First-principles data

* BaSrCl₄ in R3̄m: LDA average electron effective mass 0.38 m_e
* Ca₃Ga₂O₆ in I4/mmm: r2SCAN+D3(BJ)-ATM average electron effective mass 0.41 m_e
* K₂Mg₂AsP in P2₁/m, 2:2 superlattice: r²SCAN average electron effective mass 0.20 m_e
* AgCuAl₂Se₄ in I4̄2m: GGA-PBEsol average electron effective mass 0.10 m_e